First-principles data

We ran PBEsol on an atomically thin sheet of ordered In₀.₅Ga₀.₅Se (remark: doubtful) and found that its directionally averaged hole effective mass (harmonic mean) is 2.953 m_e.
When ScAsSe₂Te (R3m) is calculated with r²SCAN+D3(BJ), the directionally averaged hole effective mass (harmonic mean) is 0.173 m_e.
When beta-GaAlO₃ is calculated with PBEsol, the directionally averaged hole effective mass (harmonic mean) is 4.088 m_e.
We ran r²SCAN on inverse perovskite barium lithium hydride and found that its directionally averaged hole effective mass (harmonic mean) is 0.393 m_e.
We ran PBEsol on a sheet of 3R-WS2 (R3m) (3 layers) and found that its directionally averaged hole effective mass (harmonic mean) is 0.794 m_e.
When the zirconium tin sulfide ZrSn₂S₆ (C2/m) is calculated with PBE+D3(BJ), the directionally averaged hole effective mass (harmonic mean) is 0.527 m_e.
When ordered MgSi₀.₅Ge₀.₅As₂ (I-4) is calculated with r²SCAN, the directionally averaged hole effective mass (harmonic mean) is 0.248 m_e, the GH is 31.00 GPa, the Young's modulus (Voigt–Reuss–Hill average) is 79.91 GPa, the mixing energy relative to MgGeAs₂ and MgSiAs₂ in the I-42d structure is -0.466 meV atom⁻¹, the νH is 0.289 and the polycrystalline longitudinal elastic wave velocity vl is 5.185 km/s.
When MgCd2ZnTe2S2 (P1) is calculated with PBEsol, the directionally averaged hole effective mass (harmonic mean) is 0.279 m_e and the mixing energy relative to MgCd₂ZnTe₄ and MgCd₂ZnS₄ in the I-4 structure is 21.67 meV atom⁻¹.